First-principles data

We ran r2SCAN+DMFT at 600 K with no U on the anions, paramagnetic, from the conductivity under 0.5 eV on ZrTiN2 in R-3m and found that its DMFT plasma frequency from the optical conductivity below 0.5 eV is 7.51 eV.
We ran r2SCAN+DMFT at 600 K with J = 0.3 eV and a fixed double counting, paramagnetic, from the conductivity under 0.5 eV on MnFeGa in Pnma (j: 0.3, double counting: fixed, bands: r2scan, kelvin: 600, wavelength: 5000) and found that its DMFT plasma frequency from the optical conductivity below 0.5 eV is 4.39 eV.
When CoZr2Se4 in C2/m is calculated with r2SCAN+DMFT at 600 K with no U on the anions and a fixed double counting, paramagnetic, from the conductivity under 0.5 eV, the DMFT plasma frequency from the optical conductivity below 0.5 eV is 2.87 eV.
We ran r2SCAN+DMFT at 600 K with a fixed double counting, paramagnetic, from the conductivity under 0.5 eV on La3Fe in Pnma (double counting: fixed, bands: r2scan, kelvin: 600, wavelength: 5000) and found that its DMFT plasma frequency from the optical conductivity below 0.5 eV is 3.58 eV.